With r2SCAN+rVV10, we obtain for the cubic zinc sulfide (100)/orthorhombic Sr2Sn(001) interface a work of separation of 1.36 J/m², a shortest distance across of 2.53 Å and an interface dipole of 1.65 eV.
Calculations on bilayer RhTe2 with r2SCAN+rVV10 (remark: this method failed a lab check: work of separation) yield a work of separation of 0.820 J/m².